Nb2O3 (C2/c), Ta-for-Nb substitution (TaNb), 25% Ta-doped; DFT-r2SCAN; length of lattice vector a: 9.350 Å; b-axis lattice constant: 5.237 Å; c-axis length: 5.171 Å; ⟨d_NN⟩ (dopant site, 6-fold coordination): 2.122 Å; ΔV_atom/V_atom: -0.003 %
KIrS2 (R-3m), neutral K vacancy (VK), 28-atom cell, chemical potentials of the pure elements; AM05 (remark: doubtful: it includes the strain energy of another functional's geometry); E_f: 1.48 eV
Mg2Si (Fm-3m); DFT-HSE06; calculated largest gap near E_F: 0.586 eV; calculated energy gap between occupied and unoccupied states: 0.586 eV; vs experiment: band gap = 0.78 eV (antifluorite, indirect, extrapolated to 0 K, electrical measurements)
Hg2SiTe4 (I-4), B-for-Si substitution (BSi), 1-in-5 replacement; DFT-PBEsol; substitution energy: 1.35 eV
Sr2Rh, (111) film, about 8 Å thick; DFT-PBEsol; vacuum work function: 2.40 eV
LaRuSi2 (P21/m), (010) surface, 10.2 Å thin film; r2SCAN+SOC; vacuum work function: 3.62 eV
BaSrPd2Pb6 (Amm2); MACE-MPA-0 (machine-learned potential); formation energy per atom: -0.40 eV per atom
Hf4MnRh3 (P4/mmm), (110) surface, 6.8 Å thin film; DFT-HSE06; net magnetic moment μ: 0.32 Bohr magnetons per atom
RuFeSi (Cmcm), (100) surface, 7.6 Å thin film; DFT (LDA); density of states N(E) averaged over approximately E_F ± 0.2 eV: 1.072 states/eV per atom; spin polarization near the Fermi level: -26.89 %; maximum local spin moment: 2.200 μ_B
Nb3Au2 (I4/mmm); DFT-PBEsol; density of states N(E) averaged over approximately E_F ± 0.4 eV: 0.652 states/eV per atom
GeSi7 (C2/m); DFT (LDA); density of states N(E) averaged over approximately E_F ± 0.4 eV: 0.459 states/eV per atom
MnCr2GeSe6 (R3), neutral Cr vacancy (VCr) (site 2 of 2), supercell of 30 atoms; DFT (LDA); density of states N(E) averaged over approximately E_F ± 0.4 eV: 0.429 states/eV per atom; spin polarization near the Fermi level: 41.93 %; net magnetic moment of the simulation cell (spin only): 23.43 μ_B; maximum local spin moment: 3.885 μ_B
CdInPSe (R3m), (11-20) surface, 6.3 Å film; DFT-PBEsol; electron affinity (EA): 4.27 eV
Nb2Co2In (P4/mbm), (101) surface, 7.0 Å film; DFT-HSE06 (remark: doubtful: it includes the strain energy of another functional's geometry); surface energy per unit area: 2.16 J m⁻²
CaSc4Pd5 (P4/mmm), (110) surface, 9.4 Å film; DFT-PBEsol; surface energy per unit area: 1.21 J m⁻²
Ga3AlSb4 (C2221), In-for-Al substitution (InAl), 1-in-4 replacement; DD-RSH-CAM+SOC; calculated largest gap near E_F: 0.678 eV; calculated energy gap between occupied and unoccupied states: 0.678 eV
anticotunnite Li2O, Ni-for-Li substitution (NiLi) (3-fold site), 1-in-32 replacement; DFT-HSE06; substitution energy: 2.60 eV
NaBiZr2O6 (R3), Pb substituting for Bi, 1 in 4; DFT-HSE06; length of lattice vector a: 5.706 Å; c-axis length: 14.42 Å; ⟨d_NN⟩ (dopant site, 6-fold coordination): 2.375 Å; ΔV_atom/V_atom: -0.619 %
LaOAt, Se-for-O substitution (SeO) in a sheet, 1-in-8 replacement; DFT-HSE06; calculated largest gap near E_F: 3.992 eV; calculated energy gap between occupied and unoccupied states: 3.992 eV
CoAu2CuSn4 (P3m1), (11-20) surface, 8.2 Å thin film; r2SCAN+rVV10 (remark: doubtful: it includes the strain energy of another functional's geometry); surface energy per unit area: 1.18 J m⁻²
Na2H4BO4Cl (P4/nmm), Te-for-Cl substitution (TeCl), 1-in-4 replacement; DFT (LDA) (remark: doubtful: it includes the strain energy of another functional's geometry); substitution energy: 4.58 eV
Ba2RhAgN (P4/mmm); r2SCAN+rVV10; density of states N(E) averaged over approximately E_F ± 0.4 eV: 0.380 states/eV per atom
Zr2Ti2C3N (R-3m); OFR2 (remark: doubtful: it includes the strain energy of another functional's geometry); formation energy per atom: -1.23 eV per atom
Cs2PdH4 (P42/mnm), neutral Pd vacancy (VPd), 28-atom cell, chemical potentials of the pure elements; DFT-PBEsol; E_f: 2.10 eV
Co2HfSi2 (I4/mmm), Na-for-Hf substitution (NaHf), 1-in-5 replacement; DFT-PBEsol; substitution energy: 2.86 eV
La6P5S (C2/m); HSE03; density of states N(E) averaged over approximately E_F ± 0.4 eV: 0.176 states/eV per atom
SrZn2InGa (I4mm); DFT-PBEsol; C33: 88.88 GPa; C44: 19.97 GPa; ν_VRH: 0.302; longitudinal wave velocity of the polycrystalline aggregate: 3.766 km s⁻¹; S-wave velocity of the polycrystalline material: 2.007 km s⁻¹; elastic Debye temperature θ_D: 240.0 K
FePd2Ni6 (C2/m), (010) surface, 7.1 Å thin film; DFT-r2SCAN; mean nearest-neighbour distance: 2.425 Å; slab thickness d between the centres of the outermost atoms: 5.581 Å; shortest interatomic contact: 2.370 Å
BaSr3Pd (Cmc21), (110) surface, 14.8 Å thin film; DFT-r2SCAN (remark: doubtful: it includes the strain energy of another functional's geometry); surface energy per unit area: 0.50 J m⁻²
Ti6CoS2 (P31m), neutral Ti vacancy (VTi) (12-fold site), 27-atom cell, chemical potentials of the pure elements; DFT-r2SCAN; E_f: 2.13 eV
CsSrBiBr6 (P312); DFT-HSE06; average electron effective mass: 0.97 mₑ
FeCo6Ni5 (Immm); DFT-r2SCAN; formation energy per atom: -0.03 eV per atom